Calculations on the (010) surface of Pt5NiGeSi2 [Amm2] (5.8 Å film) with r2SCAN yield a mean nearest-neighbor separation of 2.334 angstrom, a slab thickness d between the centres of the outermost atoms of 4.151 angstrom and a shortest nearest-neighbor distance of 2.282 angstrom.
Calculations on a (10-10)-oriented film of GdLa2O3 (thickness: approx. 9 Å, indexing: ordered cell, substitution: Lu for outermost La) with PBEsol yield a mean nearest-neighbor separation of 2.290 angstrom, an out-of-plane distance between the outermost atoms of 7.439 angstrom and a first-neighbor distance from a substitutional site to the film's host atoms of 2.224 angstrom.
With PBEsol, we obtain for the (11-20) RbScGeBr6 surface [P312] (14.0 Å thick film) a mean nearest-neighbor separation of 2.666 angstrom, a slab thickness d between the centres of the outermost atoms of 13.14 angstrom and a shortest nearest-neighbor distance of 2.440 angstrom.
With r2SCAN+D3(BJ), we obtain for a 2D sheet of Ti3VTe8 [R-3m] (thickness 1 layer) a mean nearest-neighbor separation of 2.751 angstrom, an out-of-plane distance between the outermost atoms of 3.459 angstrom and an a-axis length of 7.468 angstrom.
With r2SCAN+D3(BJ), we obtain for a 2D sheet of HfTiSSe3 [Pm] (thickness 1 layer) a mean nearest-neighbor separation of 2.523 angstrom, an out-of-plane distance between the outermost atoms of 3.159 angstrom, an a-axis length of 3.629 angstrom and a b-axis length of 6.273 angstrom.
With HSE06+D3, we obtain for a 2D sheet of ZrSnS2Se2 [C2/m] (thickness of 2 layers) a mean nearest-neighbor separation of 2.601 angstrom, an out-of-plane distance between the outermost atoms of 9.452 angstrom and a mean interlayer spacing ⟨d⟩ of 6.253 angstrom.
Calculations on a (110) film of WMoPt4 (about 8 Å thick, with Ti for the outermost Mo) with PBEsol yield a mean nearest-neighbor separation of 2.664 angstrom, an out-of-plane distance between the outermost atoms of 5.853 angstrom and a first-neighbor distance from a substitutional site to the film's host atoms of 2.695 angstrom.
With PBEsol, we obtain for the (110) HfIrCoAl surface [F-43m] (4.3 Å thick film) a mean nearest-neighbor separation of 2.483 angstrom, a slab thickness d between the centres of the outermost atoms of 2.364 angstrom and a shortest nearest-neighbor distance of 2.423 angstrom.
Calculations on a (0001)-oriented film of MnAu3 (approx. thickness 9 Å, Pd instead of the outermost Au) with PBEsol yield a mean nearest-neighbor separation of 2.708 angstrom, an out-of-plane distance between the outermost atoms of 6.781 angstrom and a first-neighbor distance from a substitutional site to the film's host atoms of 2.652 angstrom.
Calculations on the (110) Ti4Ta4W3 surface [C2/m] (13.4 Å thick film) with r2SCAN yield a mean nearest-neighbor separation of 2.664 angstrom, a slab thickness d between the centres of the outermost atoms of 12.61 angstrom and a shortest nearest-neighbor distance of 2.607 angstrom.
Calculations on the (001) rock-salt CrN surface [Fm-3m] (6.1 Å thick film) with PBEsol (remark: not the ground state) yield a mean nearest-neighbor separation of 1.956 angstrom, a slab thickness d between the centres of the outermost atoms of 4.194 angstrom and a shortest nearest-neighbor distance of 1.877 angstrom.
With r2SCAN, we obtain for the (001) Ti3Nb2C4 surface [C2/m] (13.1 Å thick film) a mean nearest-neighbor separation of 2.092 angstrom, a slab thickness d between the centres of the outermost atoms of 11.52 angstrom and a shortest nearest-neighbor distance of 2.032 angstrom.